Within PBEsol, HfZrO4 (space group P21/m) (+0.8% biaxial strain in the (001) plane) is found to have a volume of 11.1 Å³/atom.

Within HSE06, a sheet of PtAsF (+1.5% uniaxial strain in its plane, at right angles to a shortest lattice vector) (remark: doubtful) is found to have an ionization energy of 6.74 eV.